Crystal & Space group & Functional & Hole eff. mass (directional harmonic avg.) [m_0] & expt. \\
\hline
CuI & P3m1 & PBE+D3(BJ)+SOC & 0.501 & CuI (F-43m): hole mass = 1.4 m_e (from emission band temperature shift, exciton-electron collision emission) \\